Calculated properties

r2SCAN meta-GGA gives Sc₄InN₅ (110) (No. 139) (9.1 Å film) a surface energy of 1.24 J/m2.
AM05 predicts that Sc₂In₂AlN₅ (010) (No. 44) (6.9 Å film) (remark: doubtful: it includes the strain energy of another functional's geometry) has a surface energy of 1.05 J/m2.
MACE-MPA-0 (machine-learned potential) predicts that AuCuBi (100) (No. 129) (8.4 Å film) has a surface energy of 0.58 J/m2.
r2SCAN meta-GGA predicts that CaZn₃O₄ (010) (No. 38) (7.8 Å film) (remark: doubtful: the cell's symmetry or starting geometry may have kept it from a lower structure) has a surface energy of 2.51 J/m2.
RPBE predicts that the (100) face of manganese phosphide (MnP) (No. 62) (7.7 Å film) (remark: doubtful: it includes the strain energy of another functional's geometry) has a surface energy of 2.18 J/m2.
MACE-MPA-0 (machine-learned potential) predicts that rock salt magnesium sulfide (001) (No. 225) (7.8 Å film) has a surface energy of 0.39 J/m2.
r2SCAN meta-GGA predicts that wurtzite magnesium selenide (112̄0) (10.6 Å film) has a surface energy of 0.51 J/m2.
DFT-LDA gives Co₂NiSi₆ (101̄0) (No. 164) (6.5 Å film) (remark: doubtful: it includes the strain energy of another functional's geometry) a surface energy of 2.33 J/m2.
r2SCAN meta-GGA gives WGe (001) (No. 198) (7.5 Å film) a surface energy of 1.80 J/m2.
MACE-MPA-0 (machine-learned potential) predicts that orthorhombic copper germanium selenide (100) (7.9 Å film) has a surface energy of 0.29 J/m2.
DFT (PBE) gives BaCu₂As₂ (101) (No. 139) (11.8 Å film) (remark: doubtful: it includes the strain energy of another functional's geometry) a surface energy of 0.52 J/m2.
LDA+U predicts that baddeleyite titanium dioxide (001) (9.9 Å film) (remark: doubtful: it includes the strain energy of another functional's geometry) has a surface energy of 1.70 J/m2. Experimentally, TiO2 (rutile, P42/mnm) has a mean surface energy of 2.2 J/m² (anhydrous surface).
RPBE gives the (100) surface of GeSiO4 (C2) (4.2 Å film) (remark: doubtful: it includes the strain energy of another functional's geometry) a surface energy of 0.43 J/m2.
DFT (PBE) predicts that InGaAlN₃ (112̄0) (No. 156) (6.6 Å film) has a surface energy of 1.40 J/m2.
SevenNet-0 (machine-learned potential) predicts that Heusler VCo₂Si (110) (6.0 Å film) has a surface energy of 1.48 J/m2.
Stillinger-Weber (force field) gives Zn₃SSe₂ (100) (No. 36) (5.9 Å film) a surface energy of 0.98 J/m2.